{"formula": "wurtzite AlN", "sg": "P63mc", "case": "Ca on Al's site next to S on N's site, charge +1, spin 1/2, about Cs symmetry", "xc": "r2SCAN on HSE06 geometries", "net spin on all the Al atoms [electrons]": -0.01, "net spin on all the Ca atoms [electrons]": 0.04, "net spin on all the N atoms [electrons]": 0.96, "net spin on all the S atoms [electrons]": 0.00}
{"formula": "corundum (Al2O3)", "case": "Ca_{Al}-Zr_{Al} complex, charge -1, spin 1/2, about C3 symmetry", "xc": "hybrid DFT (HSE06)", "net spin on all the Al atoms [electrons]": 0.02, "net spin on all the Ca atoms [electrons]": 0.05, "net spin on all the O atoms [electrons]": 0.26, "net spin on all the Zr atoms [electrons]": 0.67}